DFT results

Formula	Symmetry	System	Theory	Remark	Result	expt.
CuLaRhY	Amm2	-	AM05	-	D(E) averaged from about 0.2 eV below to about 0.2 eV above EF 0.683 states/eV per atom; ⟨vF⟩ 3.967 10⁵ m/s	-
CsF6LiZn	P312	at the lattice parameters of CsLiHgF6	LDA	-	D(E) averaged from about 0.2 eV below to about 0.2 eV above EF 1.602 states/eV per atom	-
Au3Co	P4/mmm	-	SCAN+rVV10	not the ground state	D(E) averaged from about 0.2 eV below to about 0.2 eV above EF 0.333 states/eV per atom; ⟨vF⟩ 8.066 10⁵ m/s; spin polarization near the Fermi level -14.34 %; largest on-site spin moment 2.205 μB	-
PbWO3	Pm-3m	-	LDA (VWN)	-	D(E) averaged from about 0.2 eV below to about 0.2 eV above EF 0.411 states/eV per atom	-
Cu2In3	P-3m1	at the lattice parameters of Ni2In3	HSE	-	D(E) averaged from about 0.2 eV below to about 0.2 eV above EF 0.299 states/eV per atom	-
Cu2InMg3	P4/mmm	(001)-plane biaxial strain: -0.75%	r²SCAN	-	D(E) averaged from about 0.2 eV below to about 0.2 eV above EF 0.282 states/eV per atom	-
titanium(III) nitride (TiN)	P6_3/mmc	initial structure: wurtzite	MS-PBEl	-	D(E) averaged from about 0.2 eV below to about 0.2 eV above EF 0.490 states/eV per atom; ⟨vF⟩ 4.877 10⁵ m/s; free-carrier plasma energy averaged over all directions 5.548 eV; ab-plane unscreened plasma frequency 5.185 eV; ωp ∥ c 6.210 eV; direction-averaged ρλ 8.726 10⁻¹⁶ Ω m²	TiN (Fm-3m): plasma energy 7 eV
NbIrCo	P63/mmc	at 8 GPa	optB86b-vdW	-	D(E) averaged from about 0.2 eV below to about 0.2 eV above EF 0.785 states/eV per atom	-